{"formula": "isolated Mo atom on substrate-free 1H-MoS2 single layer with a same-side S vacancy pair on nearest-neighbour sites of the upper face", "case": "adsorption from the upper side, 79 sheet atoms per supercell", "xc": "HSE06+rVV10 on r2SCAN+rVV10 geometries", "E_HOMO vs. vacuum level on the side with the atom [eV]": -5.73, "LUMO energy relative to the vacuum level on the atom's side [eV]": -4.62}
{"formula": "one Fe atom on free-standing monolayer 1H-WS2 with a vacancy of one W and all its six S neighbours", "case": "where it lands, in a periodic sheet of 74 atoms", "xc": "HSE06+rVV10 on r2SCAN+rVV10 geometries", "E_HOMO vs. vacuum level on the side with the atom [eV]": -6.01, "LUMO energy relative to the vacuum level on the atom's side [eV]": -5.49}
{"formula": "free-standing h-BN monolayer with one B vacancy and one W adatom, at 4% biaxial tensile strain", "case": "adsorption geometry, 71-atom sheet under periodic boundary conditions", "xc": "HSE06+rVV10 on r2SCAN+rVV10 geometries", "E_HOMO vs. vacuum level on the side with the atom [eV]": -4.57, "LUMO energy relative to the vacuum level on the atom's side [eV]": -1.81}
{"formula": "free-standing monolayer h-BN with a 21.8° tilt boundary of pentagons and heptagons, with N-N bonds", "case": "2D periodic supercell with 96 atoms", "xc": "HSE06+rVV10 on r2SCAN+rVV10 geometries", "remark": "the cell has a second, opposite boundary", "highest filled level relative to the vacuum (upper face) [eV]": -5.95, "lowest empty level relative to the vacuum (upper face) [eV]": -1.81}
{"formula": "Na single atom on defective free-standing 1H-MoS2 monolayer with a four-atom vacancy (1 Mo + 3 neighbouring S) cut from the upper side", "case": "adsorption from the upper side, 77 sheet atoms per supercell", "xc": "r2SCAN+rVV10", "E_HOMO vs. vacuum level on the side with the atom [eV]": -5.07, "LUMO energy relative to the vacuum level on the atom's side [eV]": -4.62}
{"formula": "one Zn atom on free-standing pristine monolayer h-BN", "case": "where it lands, in a periodic sheet of 72 atoms", "xc": "r2SCAN+rVV10", "E_HOMO vs. vacuum level on the side with the atom [eV]": -6.07, "LUMO energy relative to the vacuum level on the atom's side [eV]": -1.05}
{"formula": "lone iridium atom on a free-standing one-layer 1H-WSe2 membrane with one vacant Se column (two Se atoms missing)", "case": "adsorption geometry, 79-atom sheet under periodic boundary conditions", "xc": "HSE06+rVV10 on r2SCAN+rVV10 geometries", "E_HOMO vs. vacuum level on the side with the atom [eV]": -5.35, "LUMO energy relative to the vacuum level on the atom's side [eV]": -3.92}
{"formula": "one Sr atom on free-standing pristine monolayer 1H-MoSe2", "case": "where it lands, in a periodic sheet of 81 atoms", "xc": "r2SCAN+rVV10", "remark": "the spin state depends on the k-mesh", "E_HOMO vs. vacuum level on the side with the atom [eV]": -3.55, "LUMO energy relative to the vacuum level on the atom's side [eV]": -3.47}
{"formula": "Cu/InSe monolayer with one upper-face Se monovacancy (one Cu atom, no substrate)", "case": "adsorption from the upper side, 63 sheet atoms per supercell", "xc": "r2SCAN+rVV10", "E_HOMO vs. vacuum level on the side with the atom [eV]": -5.31, "LUMO energy relative to the vacuum level on the atom's side [eV]": -4.84}
{"formula": "single Li atom on S-deficient freestanding monolayer 1T-HfS2, one S atom removed from the top surface", "case": "adsorption from the upper side, 47 sheet atoms per supercell", "xc": "HSE06+rVV10 on r2SCAN+rVV10 geometries", "remark": "the spin state depends on the k-mesh", "E_HOMO vs. vacuum level on the side with the atom [eV]": -4.79, "LUMO energy relative to the vacuum level on the atom's side [eV]": -4.53}
{"formula": "Bi (single atom) / free-standing pristine 1L 1H-MoTe2", "case": "adsorption geometry, 63-atom sheet under periodic boundary conditions", "xc": "r2SCAN+rVV10", "E_HOMO vs. vacuum level on the side with the atom [eV]": -4.87, "LUMO energy relative to the vacuum level on the atom's side [eV]": -3.87}
{"formula": "single Ru adatom on free-standing pristine monolayer 1H-MoS2 under 6% biaxial tensile strain", "case": "adsorption geometry, 81-atom sheet under periodic boundary conditions", "xc": "r2SCAN+rVV10", "E_HOMO vs. vacuum level on the side with the atom [eV]": -5.30, "LUMO energy relative to the vacuum level on the atom's side [eV]": -5.00}